r2SCAN on r2SCAN+rVV10 geometries predicts that a surface Ru atom (bonded to 9 Ru, and to O of the adsorbate; 1.2 Å below the adsorbate-free surface's top heavy atom) beside intact adsorbed MeOH on Ru(0001) with one hcp-bound O atom per four top-layer Ru atoms (2×2 periodicity) (surface coverage 0.99 nm⁻²) has a ground-state q$_{Bader}$(Ru) of 0.15 e and a final-state partial charge on Ru from Bader analysis, including the charge of the core hole of -0.15 e.
r2SCAN on r2SCAN+rVV10 geometries gives a surface Ru atom (bonded to H, 6 Al and 4 Ru; level with the adsorbate-free surface's top heavy atom; one of 3 alike) beside reacted SiH3(NEt2) (split into C4H11NSi (on Al and Ru) and 2 × H (on Ru)) on clean RuAl(110) (surface coverage 1.00 nm⁻²) (remark: other products may be lower) a ground-state q$_{Bader}$(Ru) of -1.67 e, a final-state partial charge on Ru from Bader analysis, including the charge of the core hole of -1.52 e and a range (max − min) of Ru 3d5/2 shifts over like atoms in the initial-state approximation of 0.10 eV.